Formula & System & Method & Remark & Electron capture barrier E_b (classical, CCD, initial charge state q = +3) [eV] \\
\hline
baddeleyite-type HfO2 & Rh_i center, total magnetization (μB): 0 for q = +3, 1 for q = +2 & HISS & a lower electronic state was found; an unsure charge correction; from an extrapolated curve; such barriers missed their lab check, and real ones can be far lower & 0.94 \\